DFT results

compound	symmetry	functional	result
BeCN$_2$	Cmc2$_1$	r²SCAN	crystallographic density D$_x$ 2.70 g/cm3; cohesion energy 5.84 eV atom⁻¹
LiYbCu2P2	P-3m1	r²SCAN	crystallographic density D$_x$ 6.92 g/cm3; decomposition energy ΔE$_d$ (compound minus competing phases) -52 meV per atom; cohesion energy 3.87 eV atom⁻¹; D(E$_F$) 0.68 per eV per atom